Calculated properties

[HSE06] an O vacancy near the interface of monoclinic HfO2(001) on amorphous SiO2, 0.2 Å into the monoclinic HfO2 from interface 1 (remark: one site in one model; one charge is only metastable; the defect moves or rebonds away from this site; this method missed its lab check): CTL (+2/+1) relative to the m-HfO2 VBM = 6.41 eV